{"compound": "twin boundary in TaN (WC-type, twin plane (44-81))", "method": "r2SCAN meta-GGA", "remark": "not checked against measurements; a lower structure may exist", "grain boundary energy [J/m²]": 2.686, "excess volume per area [Å]": 0.48}